Simulation summary

Crystal & System & Functional & Remark & EB(C 1s) (adsorbate-free surface E_vac = 0, calibrated to one experimental line) [eV] \\
\hline
hydroxylated α-cristobalite SiO2(101) (single silanols, 4.9 OH/nm²) & C atom (in a molecule with no bond to the surface; bonded to O and 2 C) of intact adsorbed acetone, coverage 0.61 per nm² & r²SCAN ΔSCF on r²SCAN+rVV10 geometries & its lab check passed, but had no case like this; less sure, as electrons probably drifted into a level that the hole pulls down & 294.11 \\